Computed values

a free-standing (110) film of 4 cation layers cut from non-polar orthorhombic (Pbcn) HfO2, indexed on a 4.9 × 5.7 × 5.2 Å cell, with 3 H2O taken up on each face per 39 Å² cell
functional: r2SCAN+rVV10
remark: not checked against measurements
effective coordination number in cation layer 1 (counted from the surface, mean of both faces): 5.8
effective coordination number in cation layer 2 (counted from the surface, mean of both faces): 5.9

free-standing (001) slab of tetragonal (P42/nmc) ZrO2 with 6 cation layers, indices based on a 3.6 × 3.6 × 5.2 Å unit cell, +1.5% in-plane biaxial strain, no adsorbates
functional: r2SCAN+rVV10
remark: not checked against measurements; it may have no barrier to the lower form; only metastable
effective coordination number in cation layer 1 (counted from the surface, mean of both faces): 4.75
effective coordination number in cation layer 2 (counted from the surface, mean of both faces): 5.8
effective coordination number in cation layer 3 (counted from the surface, mean of both faces): 6.0